Computed values

ZnGaAlTe2Se2 (P1, #1) | r2SCAN+rVV10 | mean Bader charge (Zn): 0.70 e | mean Bader charge (Ga): 0.89 e | mean Bader charge (Al): 2.11 e | mean Bader charge (Te): -0.81 e | mean Bader charge (Se): -1.04 e
Rb2BaCdAs2 (Pmc21) | r2SCAN+rVV10 | mean Bader charge (Rb): 0.70 e | mean Bader charge (Ba): 1.28 e | mean Bader charge (Cd): 0.28 e | mean Bader charge (As): -1.48 e
MgGa2Se4 (I-4) | r2SCAN+rVV10 | mean Bader charge (Mg): 1.64 e | mean Bader charge (Ga): 1.08 e | mean Bader charge (Se): -0.95 e
RbCuHfTeS2 (Cmcm, #63) | r2SCAN+rVV10 | mean Bader charge (Rb): 0.82 e | mean Bader charge (Cu): 0.29 e | mean Bader charge (Hf): 2.11 e | mean Bader charge (Te): -0.85 e | mean Bader charge (S): -1.18 e
AgScSnS3 (Pnma) | DFT-r2SCAN | mean Bader charge (Ag): 0.36 e | mean Bader charge (Sc): 1.87 e | mean Bader charge (Sn): 1.10 e | mean Bader charge (S): -1.11 e
RbNp2Cl8 (P-1, #2) | r2SCAN+U | mean Bader charge (Rb): 0.89 e | mean Bader charge (Np): 2.29 e | mean Bader charge (Cl): -0.68 e
Sc3CoGa5 (P-62m) | DFT-r2SCAN | mean Bader charge (Sc): 1.51 e | mean Bader charge (Co): -0.93 e | mean Bader charge (Ga): -0.72 e
C4H4CuO6 (P21212, #18) | r2SCAN+rVV10 | mean Bader charge (Cu): 1.29 e | mean Bader charge (H): 0.39 e | mean Bader charge (C): 1.10 e | mean Bader charge (O): -1.21 e
Hf3Ag2In3 (Immm, #71) | DFT-r2SCAN | mean Bader charge (Hf): 0.96 e | mean Bader charge (Ag): -0.71 e | mean Bader charge (In): -0.49 e
Y5Cu (C2/m, #12) | DFT-r2SCAN | mean Bader charge (Y): 0.51 e | mean Bader charge (Cu): -2.10 e
TlSbSiSe4 (P21/m) | r2SCAN+rVV10 | mean Bader charge (Tl): 0.63 e | mean Bader charge (Sb): 1.07 e | mean Bader charge (Si): 2.25 e | mean Bader charge (Se): -0.99 e
NaTl2CuF8 (P-1, #2) | r2SCAN+U | mean Bader charge (Na): 0.91 e | mean Bader charge (Tl): 1.72 e | mean Bader charge (Cu): 1.39 e | mean Bader charge (F): -0.72 e